PBEsol gives the MgVGe (100) surface (#129) (7.6 Å film) a mean distance to the nearest neighbour of 2.562 Å, a distance between the film's outermost nuclei of 5.889 Å and a shortest distance between two atoms of 2.449 Å.

HSE06 gives the (11-20) surface of UBi2O6 (P-3m1) (5.8 Å film) a mean distance to the nearest neighbour of 2.064 Å, a distance between the film's outermost nuclei of 5.061 Å and a shortest distance between two atoms of 1.835 Å.

r²SCAN gives the (001) surface of Al12Si (Im-3) (3.8 Å film) a mean distance to the nearest neighbour of 2.740 Å, a distance between the film's outermost nuclei of 2.820 Å and a shortest distance between two atoms of 2.724 Å.

r²SCAN gives the Ta2Mo3 (110) surface (#123) (4.5 Å film) a mean distance to the nearest neighbour of 2.620 Å, a distance between the film's outermost nuclei of 2.154 Å and a shortest distance between two atoms of 2.531 Å.